DFT results

PBEsol ΔSCF on r2SCAN+rVV10 geometries predicts that an O atom (bonded to H and C, and to Hf of the surface; donating an H bond to O) of intact adsorbed MeOH on bare amorphous HfO2 (coverage 0.84 per nm²) (remark: its lab check passed, but had no case like this; one small patch, and a learned potential made the glass; at best metastable, as a reacted form is lower) has an E_B(O 1s) (adsorbate-free surface E_vac = 0, calibrated to one experimental line) of 538.90 eV and a XPS chemical shift of O 1s from the substrate component of 3.13 eV.